Relaxed structures from a DFT study of self-trapped holes (a peroxide at charge +2) in amorphous Ga-Zn oxide (Ga:Zn = 1:2)

They can include metastable forms and reference structures, such as a clean host or a free molecule. Learned potentials proposed many of the starting structures, and made any amorphous part.

A periodic cell (Ga24O84Zn48, charge +2), relaxed in r2SCAN:
156
Lattice="12.67 0 0 0 12.67 0 0 0 12.67" pbc="T T T"
Ga 0.458 9.204 0.036
Zn 3.482 10.375 0.147
O 8.363 10.013 0.185
O 6.616 7.76 0.32
O 11.719 10.336 0.554
Zn 5.981 1.227 0.654
O 5.455 11.156 0.676
Zn 7.088 6.011 0.952
Zn 10.075 9.371 1.029
O 11.922 0.932 1.095
Zn 8.896 3.814 1.101
Zn 6.709 9.589 1.103
Ga 10.074 0.662 1.224
Zn 1.027 6.197 1.251
Ga 10.263 6.348 1.329
O 1.282 8.153 1.389
O 8.896 2.011 1.649
Zn 4.314 5.666 1.564
Zn 12.098 11.721 1.923
O 3.117 10.335 2.005
O 8.729 5.575 2.093
O 2.582 5.47 2.202
O 11.912 5.888 2.175
O 6.176 1.133 2.468
O 10.209 12.037 2.537
O 5.887 6.087 2.584
O 10.328 8.043 2.56
Zn 4.725 11.145 2.732
Ga 2.231 8.937 2.805
O 6.059 9.74 2.894
Ga 7.755 1.837 3.122
O 0.712 11.407 3.228
Zn 12.105 7.551 3.426
Zn 5.646 7.847 3.443
Zn 7.412 5.208 3.531
Zn 11.982 4.533 3.609
Ga 2.682 4.577 3.748
O 3.667 8.129 3.716
Zn 2.098 12.499 3.801
O 3.985 12.52 3.845
Zn 4.941 1.71 3.877
O 7.121 3.346 3.925
O 3.634 3.061 4.035
O 0.814 8.766 4.048
Zn 9.258 8.072 4.097
O 8.613 0.895 4.41
O 1.012 3.972 4.394
Ga 9.938 12 4.372
O 10.49 3.775 4.482
Zn 6.972 10.124 4.541
O 7.392 8.123 4.596
Ga 0.121 10.405 4.67
O 10.986 10.366 4.786
O 12.002 6.293 5.032
O 8.568 10.953 5.139
O 1.384 0.88 5.236
Zn 10.225 2.101 5.251
Zn 2.194 2.538 5.327
O 2.885 5.662 5.288
O 8.133 5.561 5.355
Ga 3.557 7.429 5.395
O 10.881 0.378 5.612
Zn 10.087 5.255 5.618
O 5.322 6.785 5.695
Zn 4.487 12.148 5.725
O 5.648 1.185 5.761
Zn 7.487 3.696 5.818
Zn 0.927 5.393 5.798
O 9.846 8.078 5.947
O 5.692 10.682 5.87
Zn 7.63 0.832 6.097
Ga 7.14 7.008 6.082
O 1.073 10.923 6.16
Ga 9.629 9.898 6.255
Zn 4.595 5.12 6.508
Zn 11.583 7.456 6.556
O 8.786 2.525 6.72
O 2.687 8.107 6.801
Ga 1.517 12.641 6.813
O 5.907 3.772 6.935
O 3.138 2.798 7.015
Ga 4.848 2.142 7.14
O 3.333 12.55 7.223
O 10.626 5.752 7.443
Zn 1.621 9.566 7.373
Ga 6.624 10.815 7.42
Zn 11.25 12.454 7.387
O 8.022 9.587 7.49
O 0.894 5.132 7.74
O 10.596 10.621 7.664
O 7.59 12.4 7.654
O 0.013 8.374 7.822
O 7.461 6.694 7.858
O 3.627 5.558 8.084
Zn 2.079 6.825 8.074
O 0.317 0.282 8.171
Ga 9.649 2.616 8.368
O 11.431 3.097 8.428
Zn 2.481 3.933 8.376
Ga 11.884 4.863 8.493
Zn 9.298 6.554 8.544
O 10.091 0.84 8.835
O 5.636 1.892 8.796
Zn 6.702 3.566 8.792
Ga 11.524 9.447 8.761
Zn 3.745 11.582 8.837
O 5.497 10.739 8.852
O 2.256 10.312 9.093
Ga 8.599 9.427 9.216
Ga 8.56 12.576 9.19
O 10.096 8.294 9.307
Zn 12.239 1.533 9.503
O 8.518 3.5 9.495
Ga 6.767 6.607 9.585
O 5.863 4.885 9.94
Ga 4.002 5.696 9.905
O 2.414 7.039 10.017
O 5.095 7.282 9.957
Zn 5.444 9.308 10.042
O 11.757 5.67 10.145
O 8.896 10.996 10.148
O 2.981 4.108 10.243
O 7.286 8.633 10.203
O 11.971 10.323 10.239
Zn 0.997 11.296 10.216
Ga 5.704 0.878 10.309
O 8.454 6.315 10.381
Zn 2.57 8.927 10.478
O 4.096 12.638 10.479
O 7.448 0.403 10.604
Zn 0.883 6.392 10.909
Zn 10.865 7.342 10.935
O 0.017 0.094 11.022
O 12.567 2.742 11.106
Zn 8.69 4.559 11.135
Zn 11.144 11.504 11.487
Zn 3.321 1.167 11.622
O 12.571 7.862 11.639
O 4.242 9.149 11.564
Zn 1.9 3.658 11.723
Zn 5.617 4.03 11.724
Zn 11.762 4.365 11.726
O 5.239 2.071 11.813
Zn 8.179 8.038 11.825
Ga 8.111 11.605 11.839
O 1.752 10.225 11.861
Zn 4.951 7.423 12.006
Ga 0.269 1.373 12.318
O 4.498 5.576 12.346
O 9.678 12.504 12.302
O 0.845 5.102 12.37
O 6.308 12.073 12.545
O 7.335 4.342 12.618
O 10.158 4.775 12.623
O 9.896 7.608 12.636
O 2.03 1.911 12.651

A periodic cell (Ga24O84Zn48, charge +2), relaxed in HSE06:
156
Lattice="12.67 0 0 0 12.67 0 0 0 12.67" pbc="T T T"
Ga 0.459 9.198 0.041
Zn 3.484 10.359 0.138
O 8.373 10.012 0.183
O 6.628 7.756 0.319
Zn 6.01 1.213 0.644
O 11.727 10.331 0.563
O 5.488 11.152 0.664
Zn 7.085 6.005 0.956
Zn 10.084 9.359 1.027
O 11.921 0.937 1.085
Zn 8.897 3.81 1.089
Zn 6.724 9.586 1.109
Ga 10.076 0.668 1.228
Zn 1.026 6.181 1.264
Ga 10.26 6.341 1.329
O 1.28 8.141 1.383
Zn 4.313 5.649 1.572
O 8.9 2.011 1.658
Zn 12.1 11.731 1.928
O 3.123 10.305 1.992
O 8.729 5.57 2.085
O 2.583 5.442 2.205
O 11.905 5.884 2.176
O 6.177 1.165 2.463
O 10.219 12.055 2.543
O 5.888 6.085 2.585
O 10.314 8.036 2.565
Zn 4.712 11.12 2.732
Ga 2.225 8.925 2.798
O 6.063 9.733 2.896
Ga 7.756 1.839 3.127
O 0.724 11.409 3.22
Zn 12.09 7.549 3.432
Zn 5.639 7.845 3.446
Zn 7.421 5.208 3.53
Zn 11.979 4.522 3.61
Ga 2.67 4.557 3.75
O 3.656 8.118 3.716
Zn 2.088 12.526 3.799
O 3.981 12.504 3.842
Zn 4.926 1.691 3.87
O 7.143 3.351 3.926
O 3.615 3.043 4.026
O 0.806 8.773 4.028
Zn 9.247 8.088 4.106
O 8.601 0.889 4.412
O 1.006 3.966 4.4
Ga 9.943 11.999 4.373
O 10.493 3.779 4.494
O 7.38 8.119 4.604
Zn 6.965 10.118 4.554
Ga 0.132 10.412 4.662
O 11.002 10.379 4.791
O 12.003 6.297 5.038
O 8.582 10.932 5.115
O 1.383 0.881 5.245
Zn 10.204 2.101 5.252
Zn 2.192 2.537 5.344
O 2.882 5.65 5.279
O 8.132 5.569 5.357
Ga 3.547 7.415 5.389
O 10.873 0.382 5.606
Zn 10.092 5.263 5.62
O 5.31 6.783 5.701
Zn 4.48 12.151 5.728
O 5.638 1.191 5.763
Zn 7.49 3.704 5.817
Zn 0.923 5.389 5.797
O 9.853 8.096 5.946
O 5.698 10.697 5.878
Zn 7.62 0.833 6.103
Ga 7.126 7.001 6.079
O 1.079 10.92 6.153
Ga 9.636 9.909 6.256
Zn 4.589 5.115 6.508
Zn 11.581 7.463 6.561
O 8.781 2.529 6.726
O 2.664 8.09 6.784
Ga 1.512 12.633 6.813
O 5.91 3.775 6.934
O 3.146 2.798 7.024
Ga 4.855 2.152 7.14
O 3.32 12.54 7.223
O 10.625 5.758 7.448
Zn 1.617 9.561 7.372
Ga 6.623 10.818 7.426
Zn 11.242 12.466 7.383
O 8.025 9.602 7.494
O 0.889 5.131 7.741
O 10.59 10.632 7.664
O 7.588 12.399 7.659
O 12.666 8.399 7.822
O 7.455 6.71 7.852
O 3.632 5.549 8.088
Zn 2.099 6.815 8.079
O 0.31 0.3 8.154
Ga 9.645 2.617 8.371
O 11.419 3.107 8.438
Zn 2.48 3.934 8.382
Ga 11.88 4.868 8.492
Zn 9.293 6.577 8.534
O 10.077 0.846 8.836
O 5.641 1.89 8.791
Zn 6.699 3.564 8.794
Ga 11.513 9.463 8.762
O 5.489 10.729 8.844
Zn 3.742 11.585 8.841
O 2.254 10.309 9.094
Ga 8.596 9.434 9.215
Ga 8.554 12.577 9.193
O 10.092 8.307 9.31
Zn 12.238 1.534 9.504
O 8.515 3.494 9.495
Ga 6.769 6.604 9.578
O 5.865 4.887 9.937
Ga 4.007 5.689 9.905
O 2.421 7.03 10.018
O 5.102 7.271 9.957
Zn 5.455 9.303 10.038
O 11.759 5.67 10.141
O 8.881 11 10.147
O 7.292 8.632 10.198
O 11.953 10.341 10.235
Zn 0.992 11.275 10.236
Ga 5.707 0.88 10.302
O 2.987 4.105 10.251
O 8.451 6.317 10.37
Zn 2.573 8.924 10.474
O 4.1 12.656 10.475
O 7.441 0.394 10.605
Zn 0.878 6.402 10.908
Zn 10.871 7.346 10.933
O 0.028 0.099 11.028
O 12.572 2.741 11.11
Zn 8.688 4.566 11.128
Zn 11.157 11.519 11.506
Zn 3.35 1.206 11.623
O 12.578 7.886 11.613
O 4.244 9.143 11.553
Zn 1.89 3.664 11.726
Zn 5.622 4.036 11.724
Zn 11.768 4.369 11.72
O 5.252 2.071 11.813
Zn 8.183 8.043 11.823
Ga 8.117 11.601 11.839
O 1.75 10.214 11.865
Zn 4.972 7.422 11.997
Ga 0.279 1.377 12.318
O 9.672 12.505 12.314
O 0.844 5.113 12.366
O 4.515 5.578 12.36
O 2.032 1.916 12.648
O 7.34 4.34 12.612
O 10.162 4.769 12.62
O 9.902 7.598 12.637
O 6.318 12.055 12.566

A periodic cell (Ga24O84Zn48, charge +1, net moment 1 μB), relaxed in r2SCAN:
156
Lattice="12.67 0 0 0 12.67 0 0 0 12.67" pbc="T T T"
O 2.024 1.889 0.005
Ga 0.506 9.138 0.063
O 8.624 9.932 0.062
Zn 3.416 10.6 0.099
O 6.716 11.629 0.2
O 6.693 7.913 0.359
O 11.795 10.312 0.556
Zn 5.886 0.638 0.697
O 4.179 12.276 0.751
Zn 7.141 6.122 0.919
Zn 10.203 9.285 1.018
Zn 6.899 9.852 1.01
O 11.941 0.923 1.093
Zn 8.859 3.816 1.089
Ga 10.088 0.672 1.192
Zn 1.04 6.085 1.26
Ga 10.31 6.276 1.304
O 1.2 8.043 1.448
Zn 4.33 5.689 1.504
O 8.945 2.029 1.659
Zn 12.104 11.722 1.911
O 3.031 10.169 1.957
O 8.744 5.597 2.076
O 2.634 5.438 2.211
O 11.933 5.816 2.183
O 6.181 1.146 2.493
O 5.895 6.17 2.524
O 10.203 12.035 2.501
O 10.373 8.005 2.551
Zn 4.49 11.256 2.575
O 5.995 9.937 2.696
Ga 2.216 8.835 2.828
Ga 7.745 1.86 3.087
Zn 5.645 8 3.248
O 0.675 11.445 3.26
Zn 12.131 7.52 3.404
Zn 7.392 5.275 3.499
Zn 12.025 4.506 3.652
O 3.711 8.107 3.722
Zn 4.908 1.67 3.834
Ga 2.748 4.59 3.787
O 7.191 3.407 3.891
O 3.888 12.542 3.884
Zn 2.006 12.584 3.859
Zn 9.214 8.082 4.018
O 3.659 3.058 4.091
O 0.811 8.749 4.077
Ga 9.922 12.009 4.333
O 8.613 0.92 4.388
O 1.066 4.009 4.43
Zn 6.904 10.231 4.39
O 10.516 3.782 4.511
O 7.337 8.197 4.485
Ga 0.113 10.394 4.672
O 10.974 10.359 4.765
O 12.034 6.296 5.032
O 8.547 10.931 5.04
Zn 10.207 2.097 5.237
O 1.312 0.955 5.303
O 8.152 5.646 5.314
O 2.955 5.682 5.32
Zn 2.221 2.566 5.393
Ga 3.641 7.45 5.417
O 10.863 0.367 5.59
Zn 10.096 5.289 5.6
Zn 4.449 12.162 5.731
O 5.631 1.2 5.762
Zn 7.526 3.759 5.778
Zn 0.984 5.451 5.818
O 5.371 6.842 5.8
O 5.672 10.701 5.789
O 9.796 8.061 5.884
Zn 7.604 0.871 6.058
Ga 7.191 7.112 6.059
Ga 9.599 9.892 6.184
O 1.061 10.925 6.159
Zn 11.561 7.481 6.518
Zn 4.673 5.193 6.599
O 8.782 2.557 6.703
O 2.708 8.11 6.799
Ga 1.48 12.639 6.832
O 5.966 3.814 6.926
Ga 4.899 2.201 7.137
O 3.177 2.828 7.064
O 3.29 12.536 7.223
Ga 6.602 10.798 7.343
O 10.651 5.767 7.434
Zn 1.644 9.572 7.37
O 7.995 9.557 7.42
Zn 11.189 12.456 7.378
O 10.54 10.611 7.62
O 7.584 12.377 7.569
O 0.951 5.164 7.757
O 12.669 8.412 7.759
O 7.481 6.707 7.85
Zn 2.182 6.84 8.117
O 0.262 0.245 8.179
O 3.71 5.586 8.182
Ga 9.668 2.647 8.342
O 11.458 3.105 8.396
Zn 2.552 3.967 8.43
Ga 11.925 4.871 8.47
Zn 9.31 6.544 8.539
Ga 11.515 9.467 8.71
O 10.044 0.861 8.795
O 5.689 1.963 8.793
Zn 6.741 3.639 8.794
O 5.467 10.702 8.76
Zn 3.756 11.64 8.868
Ga 8.616 9.452 9.148
O 2.289 10.303 9.093
Ga 8.492 12.61 9.133
O 10.106 8.301 9.271
Zn 12.248 1.521 9.498
O 8.568 3.57 9.471
Ga 6.788 6.663 9.593
O 5.915 4.919 9.992
Ga 4.059 5.724 10.041
O 5.128 7.345 10.025
O 11.793 5.653 10.134
O 2.46 7.066 10.067
Zn 5.496 9.391 10.074
O 8.915 11.029 10.059
O 7.323 8.671 10.177
O 11.973 10.313 10.199
Zn 1.009 11.27 10.189
Ga 5.657 0.989 10.336
O 3.005 4.154 10.293
O 8.484 6.361 10.385
O 4.09 0.031 10.458
Zn 2.654 8.947 10.501
O 7.388 0.368 10.558
Zn 0.931 6.357 10.925
Zn 10.912 7.342 10.888
O 0.059 0.053 11.029
O 12.555 2.692 11.083
Zn 8.728 4.601 11.129
Zn 11.198 11.477 11.492
O 12.61 7.842 11.616
O 4.319 9.302 11.632
Zn 1.971 3.564 11.736
Zn 11.794 4.328 11.701
Zn 5.677 3.952 11.772
Zn 8.259 8.08 11.8
O 1.747 10.175 11.841
Ga 8.203 11.633 11.764
O 5.348 2.002 11.938
Zn 3.467 0.882 12.064
Zn 5.033 7.554 12.061
O 9.754 12.541 12.24
Ga 0.298 1.342 12.312
O 4.557 5.661 12.289
O 0.886 5.035 12.352
O 7.368 4.444 12.605
O 10.192 4.726 12.618
O 9.973 7.535 12.614

A periodic cell (Ga24O84Zn48, charge +1, net moment 1 μB), relaxed in HSE06:
156
Lattice="12.67 0 0 0 12.67 0 0 0 12.67" pbc="T T T"
Ga 0.475 9.128 0.046
O 8.607 9.953 0.077
Zn 3.378 10.496 0.132
O 6.633 11.681 0.156
O 6.682 7.905 0.368
O 11.788 10.305 0.568
Zn 5.984 0.749 0.671
O 4.206 12.245 0.708
Zn 7.143 6.115 0.923
Zn 10.182 9.282 1.016
Zn 6.865 9.895 1
O 11.944 0.928 1.083
Zn 8.865 3.809 1.073
Ga 10.094 0.678 1.2
Zn 1.043 6.09 1.258
Ga 10.303 6.272 1.302
O 1.241 8.053 1.41
Zn 4.335 5.665 1.52
O 8.945 2.027 1.668
Zn 12.103 11.724 1.913
O 3.038 10.202 1.995
O 8.747 5.582 2.07
O 2.631 5.427 2.211
O 11.931 5.824 2.179
O 6.192 1.175 2.489
O 5.902 6.154 2.533
O 10.217 12.06 2.517
O 10.356 8 2.559
O 6.018 9.918 2.724
Zn 4.525 11.184 2.683
Ga 2.209 8.833 2.815
Ga 7.759 1.86 3.103
Zn 5.656 7.977 3.259
O 0.688 11.451 3.251
Zn 12.105 7.518 3.416
Zn 7.409 5.26 3.497
Zn 12.02 4.497 3.637
O 3.703 8.111 3.711
Zn 4.917 1.681 3.835
Ga 2.727 4.574 3.777
O 7.196 3.4 3.903
O 3.895 12.542 3.874
Zn 2.003 12.604 3.855
Zn 9.217 8.094 4.042
O 0.8 8.757 4.043
O 3.635 3.044 4.064
Ga 9.939 12.01 4.343
O 8.609 0.914 4.401
O 1.055 4 4.427
Zn 6.926 10.21 4.426
O 10.521 3.783 4.513
O 7.338 8.188 4.506
Ga 0.127 10.403 4.66
O 10.994 10.372 4.776
O 12.031 6.299 5.038
O 8.574 10.922 5.042
Zn 10.2 2.099 5.243
O 1.323 0.954 5.307
O 8.156 5.646 5.316
O 2.943 5.674 5.298
Zn 2.221 2.567 5.398
Ga 3.624 7.438 5.398
O 10.869 0.375 5.59
Zn 10.108 5.293 5.597
Zn 4.459 12.182 5.736
O 5.632 1.216 5.762
Zn 7.533 3.762 5.785
Zn 0.976 5.439 5.811
O 5.354 6.836 5.781
O 5.689 10.727 5.799
O 9.817 8.081 5.894
Zn 7.608 0.868 6.076
Ga 7.17 7.091 6.055
O 1.081 10.923 6.142
Ga 9.617 9.904 6.202
Zn 11.567 7.481 6.533
Zn 4.659 5.188 6.586
O 8.786 2.558 6.712
O 2.681 8.093 6.772
Ga 1.486 12.632 6.828
O 5.968 3.824 6.922
Ga 4.907 2.217 7.135
O 3.189 2.836 7.059
O 3.289 12.533 7.22
O 10.652 5.765 7.434
Zn 1.64 9.568 7.368
O 8.008 9.58 7.436
Ga 6.61 10.803 7.358
Zn 11.199 12.465 7.377
O 10.554 10.621 7.628
O 7.58 12.383 7.593
O 0.939 5.157 7.751
O 7.467 6.727 7.841
O 12.66 8.429 7.771
Zn 2.183 6.835 8.112
O 0.273 0.259 8.166
O 3.703 5.582 8.168
Ga 9.667 2.637 8.351
O 11.45 3.105 8.408
Zn 2.545 3.968 8.428
Ga 11.917 4.867 8.469
Zn 9.302 6.562 8.517
Ga 11.505 9.47 8.726
O 10.047 0.857 8.797
O 5.695 1.967 8.783
Zn 6.745 3.64 8.793
O 5.464 10.682 8.755
Zn 3.758 11.625 8.857
O 2.283 10.304 9.091
Ga 8.507 12.6 9.147
Ga 8.609 9.45 9.163
O 10.098 8.308 9.273
Zn 12.256 1.518 9.501
O 8.566 3.548 9.475
Ga 6.795 6.666 9.592
O 5.915 4.923 9.98
Ga 4.06 5.719 10.017
O 5.13 7.328 10.019
O 11.789 5.642 10.129
O 2.455 7.059 10.057
Zn 5.5 9.38 10.079
O 8.883 11.023 10.079
O 7.321 8.652 10.179
O 11.949 10.322 10.209
Zn 0.992 11.248 10.207
Ga 5.691 0.983 10.312
O 3.016 4.149 10.29
O 4.125 0.037 10.432
O 8.493 6.349 10.356
Zn 2.65 8.942 10.492
O 7.413 0.395 10.56
Zn 0.915 6.369 10.916
Zn 10.876 7.313 10.896
O 0.052 0.057 11.032
O 12.592 2.695 11.088
Zn 8.727 4.605 11.122
Zn 11.185 11.486 11.51
O 12.578 7.835 11.61
O 4.309 9.277 11.624
Zn 1.954 3.571 11.729
Zn 11.805 4.327 11.699
Zn 5.673 3.979 11.764
Zn 8.242 8.131 11.834
O 1.724 10.155 11.839
Ga 8.176 11.632 11.797
O 5.35 2.01 11.914
Zn 3.497 0.953 11.971
Zn 5.046 7.532 12.049
Ga 0.312 1.339 12.311
O 0.889 5.047 12.347
O 4.564 5.644 12.31
O 9.732 12.543 12.261
O 7.372 4.437 12.598
O 10.199 4.713 12.615
O 9.95 7.519 12.623
O 2.043 1.872 12.668
